1. GaAlN2 (space group P3m1): r²SCAN (remark: doubtful: it includes the strain energy of another functional's geometry) energy of formation -1.10 eV/atom
2. MnFe2Si (space group Fm-3m), +2% uniaxial strain along [111], other dimensions held: PBE density of states within about 0.2 eV of the Fermi level 1.010 states/eV per atom, mean Fermi velocity 1.309 10⁵ m/s, spin polarisation near the Fermi level 98.17 %, largest spin moment on one atom 2.462 μB
3. SnSi2O6 (space group C222): PBE calculated band gap 3.49 eV
4. γ′-Fe3PdN, (001)-plane biaxial strain: +2.4%: PBE volume 11.8 Å³/atom